Calculated properties

Compound & System & Theory & Remark & Isotropic HFCC of magnesium-25 [MHz] & b(²⁵Mg) = (A∥ − a)/2 [MHz] \\
\hline
B1 magnesium oxide & O-site S (SO), charge +3, spin 1/2, about C1 symmetry, nucleus: Mg with 5 O at 1.91 to 2.17 Å and 1 S at 2.35 Å, 2.35 Å from the atom with the most spin & r2SCAN on HSE06 geometries & this charge is never the stable one; the isotropic part lacks core polarization & 1.74 & -0.47 \\